First-principles data

At the GGA-PBEsol level, Ca-Ta co-doped wurtzite AlN with 4.17% Ca and 2.08% Ta on the cation sites (fully relaxed, one Al₄₅Ca₂TaN₄₈ SQS, uniform switching through the layered hexagonal (P6_3/mmc) structure) (remark: not checked against measurements) shows an activation barrier for ferroelectric switching of 170.5 meV per formula unit, a relative energy of the reversed state (initial state = 0, dopants not redistributed) of 1.8 meV per formula unit and a Ps = ΔP/2 along the c axis of 129.8 μC/cm².
According to GGA-PBEsol, polar orthorhombic (Pca21) Hf0.5Zr0.5O2 with Ni on 6.25% of the cation sites and compensating vacancies on 3.12% of the O sites (stress-free, one quasi-random Hf15Zr15Ni2O62 cell, uniform polarization reversal with the polar and spacer layers swapping roles) (remark: not checked against measurements) has an activation barrier for ferroelectric switching of 51.2 meV per formula unit, a relative energy of the reversed state (initial state = 0, dopants not redistributed) of 36.4 meV per formula unit and a Ps = ΔP/2 along the c axis of 45.0 μC/cm².
According to LDA, Pca2₁ Hf₀.₅Zr₀.₅O₂ with 6.25% Al on cation sites, compensated by vacancies on 1.56% of O sites ((111) epitaxial film, -1% biaxial strain, alloy modeled by one Hf₁₅Zr₁₅Al₂O₆₃ SQS, polarization reversal of 32 formula units along the lowest path found without constraints) (remark: not checked against measurements) has an activation barrier for ferroelectric switching of 23.4 meV per formula unit.
According to r²SCAN, polar orthorhombic (Pca21) Hf0.5Zr0.5O2 with Gd on 6.25% of the cation sites and compensating vacancies on 1.56% of the O sites ((111) film at +2% biaxial strain, one quasi-random Hf15Zr15Gd2O63 cell, uniform polarization reversal through the tetragonal structure) (remark: not checked against measurements; the tetragonal structure is distorted) has an activation barrier for ferroelectric switching of 30.7 meV per formula unit, a relative energy of the reversed state (initial state = 0, dopants not redistributed) of 14.2 meV per formula unit and a Ps = ΔP/2 along the c axis of 40.7 μC/cm².